Computed values

A (110) film of PdAl2 (about 15 Å thick, with Si for the outermost Al) was studied in r2SCAN, where its WF equals 4.9 eV.
Zr2ZnN (R-3m, rhombohedral) was studied in PET-OMat-S (machine-learned potential), where its C44 equals 73.27 GPa, its Poisson's ratio (Voigt–Reuss–Hill average) equals 0.247, its longitudinal sound speed in the polycrystalline material equals 5.639 km/s, its polycrystalline shear wave velocity equals 3.268 km/s and its θ_D from the mean sound velocity equals 426.2 K.
A (100)-oriented surface of Ag2CuSnTe4 (I-42m, tetragonal) (9.2 Å film) was studied in LDA, where its mean density of states in a window of roughly ±0.2 eV centred on E_F equals 0.477 states/eV per atom.
Within r²SCAN+D3(BJ), a neutral vanadium antisite on the S site (site 6 of 6) in Mo3VS6Se2 (P3m1, trigonal) (36-atom cell) is found to have a mean density of states in a window of roughly ±0.4 eV centred on E_F of 0.330 states/eV per atom, a near-E_F spin polarization of -5.68 %, a net μ_spin per cell of 7.174 μ_B and a maximum site-projected spin moment of 2.774 μ_B.
ordered Pt3Al0.5Ga0.5 (I-42m, tetragonal) was studied in MACE-MPA-0 (machine-learned potential), where its volume equals 15 Å^3/atom.
LaNbMnGe2 (I-4m2, tetragonal) was studied in HSE12, where its theoretical VBM–CBM gap equals 0.0 eV.
A (101)-oriented surface of Lu2MoO6 (I-42m, tetragonal) (11.6 Å film) was studied in PET-MAD-S 1.6 (machine-learned potential), where its surface energy equals 0.9 J/m2.
Within HSE06, an atomically thin sheet of ordered Ge0.4Si0.6C is found to have a mean density of states in a window of roughly ±0.4 eV centred on E_F of 0.084 states/eV per atom.
Within HSE03, Sc4O (Pm-3m, cubic) is found to have a mean density of states in a window of roughly ±0.4 eV centred on E_F of 1.261 states/eV per atom.
Within PBEsol, Ag3SnSb (P21/m, monoclinic) is found to have an E_form of 0.0 eV per atom.
Within r2SCAN, H(i)^× in Cs2TiP2 (Ibam, orthorhombic) (30-atom cell) is found to have a net μ_spin per cell of 1 μ_B and a maximum site-projected spin moment of 0.440 μ_B.
ScTi2Zn6 (P6/mmm, hexagonal) was studied in PBEsol (remark: without LO-TO splitting), where its highest phonon wavenumber at q = 0 (without LO–TO splitting) equals 263 cm-1.